Calculations on aluminium telluride (Cc) (temperature: 300, mass of: Al, mass: 67.0) with Boltzmann equation in r2SCAN+rVV10, with Al's mass set to 67 yield a mean lattice thermal conductivity at 300 K by the Boltzmann equation in r2SCAN, with one element's mass changed of 2.99 W/(m K), a lattice thermal conductivity in its best direction at 300 K by the Boltzmann equation in r2SCAN, with one element's mass changed of 3.80 W/(m K), a lattice thermal conductivity in its worst direction at 300 K by the Boltzmann equation in r2SCAN, with one element's mass changed of 2.52 W/(m K), a ratio of the best direction's lattice thermal conductivity to the worst's at 300 K by the Boltzmann equation in r2SCAN, with one element's mass changed of 1.51, a mean lattice thermal conductivity with one isotope of each element at 300 K by the Boltzmann equation in r2SCAN, with one element's mass changed of 3.03 W/(m K) and a mean width of the phonons, as a share of their frequency, at 300 K by the Boltzmann equation in r2SCAN, with one element's mass changed of 1.02 %.